With HSE06, we obtain for the (010) surface of Au3GeSb (space group P-1) (12.4 Å film) a WF of 4.7 eV.
Calculations on Pb4CdTe2S3 (space group Immm) with MACE-MPA-0 (machine-learned potential) (remark: doubtful: the cell and its end members may not have kept one structure) yield a mixing energy relative to Pb4CdTe5 and Pb4CdS5 in the Immm structure of 30.22 meV per atom.